Computed values

- ZrP12 [Fm-3m]: TM density of states within about 0.4 eV of the Fermi level 0.835 states/eV per atom
- C₁₂H₈Br₂AuN₄ [P1̄], at a pressure of 5 GPa: r2SCAN+D3(BJ) (remark: doubtful: the average over energy may be far from the value at the Fermi level itself, and can even change the other way) density of states within about 0.4 eV of the Fermi level 0.104 states/eV per atom
- CuAuLi₈ [I4₁/a]: DFT-r2SCAN density of states within about 0.4 eV of the Fermi level 0.342 states/eV per atom
- VO2 [Cmcm]: mBEEF (remark: doubtful: the cells may be in different spin or electronic states, so their differences needn't come from the stated change) density of states within about 0.4 eV of the Fermi level 0.379 states/eV per atom
- Sr₄Ag₆AlGa [Fmm2]: r2SCAN+SOC density of states within about 0.4 eV of the Fermi level 0.537 states/eV per atom
- Sn₃Ge₇Si₂ [Cm], -2% isotropic strain within the (010) plane: DFT-PBEsol density of states within about 0.4 eV of the Fermi level 0.122 states/eV per atom, energy relative to the unstrained cell 8.805 meV/atom, mean in-plane stress, positive in tension -2.721 GPa
- MnCr₆Ga₆ [Immm]: DFT-PBEsol density of states within about 0.4 eV of the Fermi level 0.749 states/eV per atom, spin polarisation near the Fermi level 12.26 %, largest spin moment on one atom 3.461 μB
- Ge₇Si₆C [R3m]: DFT-PBEsol density of states within about 0.4 eV of the Fermi level 0.088 states/eV per atom
- copper molybdate (CuMoO₄) [P4/nbm]: WC density of states within about 0.4 eV of the Fermi level 0.668 states/eV per atom, spin polarisation near the Fermi level -57.78 %, largest spin moment on one atom 0.576 μB
- W₄Te₇S [Pm], -0.75% isotropic strain within the (001) plane: rVV10 density of states within about 0.4 eV of the Fermi level 0.286 states/eV per atom, energy relative to the unstrained cell 1.337 meV/atom, mean in-plane stress, positive in tension -1.214 GPa
- Cd₅HgO₆ [C2/m], biaxially strained by +1.6% in the (001) plane, cell otherwise fixed: DFT-r2SCAN density of states within about 0.4 eV of the Fermi level 0.267 states/eV per atom, energy relative to the unstrained cell 6.328 meV/atom, mean in-plane stress, positive in tension 4.806 GPa
- IrRh₃Pt₁₂ [Imm2]: DFT-PBEsol density of states within about 0.4 eV of the Fermi level 1.572 states/eV per atom
- PbSi₅Ge₆ [P3m1], at a pressure of 1.5 GPa: HISS+SOC density of states within about 0.4 eV of the Fermi level 0.107 states/eV per atom
- Fe₆C₃N₂ [R3̄m]: AM05 density of states within about 0.4 eV of the Fermi level 0.892 states/eV per atom
- Ag₂CuAu₉ [C2/m]: DFT-PBEsol density of states within about 0.4 eV of the Fermi level 0.273 states/eV per atom
- YBa₂Ag₃O₆ [P4/mmm], at a pressure of 16 GPa: r2SCAN-L density of states within about 0.4 eV of the Fermi level 0.100 states/eV per atom
- Ti₄PtNiAl₆ [Imm2], -0.5% isotropic strain within the (001) plane: r2SCAN+rVV10 density of states within about 0.4 eV of the Fermi level 0.649 states/eV per atom, energy relative to the unstrained cell 0.565 meV/atom, mean in-plane stress, positive in tension -1.263 GPa
- Sr₃Cr₂O₈ [R3̄m]: DFT-PBEsol density of states within about 0.4 eV of the Fermi level 0.383 states/eV per atom, spin polarisation near the Fermi level 97.80 %
- Ni6CuAgIn4 [I4/mmm]: DFT-r2SCAN density of states within about 0.4 eV of the Fermi level 0.529 states/eV per atom
- NbNi2Al8 [Immm], +4.5% biaxial strain in the (100) plane: optB88-vdW (remark: doubtful: the average over energy may be far from the value at the Fermi level itself, and can even change the other way) density of states within about 0.4 eV of the Fermi level 0.324 states/eV per atom
- Cu₂HgSnSe₂Te₂ [P1], P1 site ordering, fraction of unlike pairs = 50%: SOGGA density of states within about 0.4 eV of the Fermi level 0.289 states/eV per atom
- PuIn2 [Cmmm]: DFT-r2SCAN (remark: not the ground state; doubtful: it relaxed to a cell whose proportions differ from the given one's by over 8%) density of states within about 0.4 eV of the Fermi level 1.278 states/eV per atom, largest spin moment on one atom 5.334 μB
- Ti2CrPt9 [P4/mmm], -3% biaxial strain in the (110) plane: DFT-r2SCAN density of states within about 0.4 eV of the Fermi level 0.600 states/eV per atom, spin polarisation near the Fermi level 38.36 %, largest spin moment on one atom 3.393 μB
- Sr₂Co₂In [Immm], antiferromagnetic order between adjacent (001) planes: DFT-HSE06 (remark: doubtful: the cell isn't fully relaxed) density of states within about 0.4 eV of the Fermi level 0.536 states/eV per atom, largest spin moment on one atom 2.029 μB, energy relative to the ferromagnetic start 233.3 meV per Co atom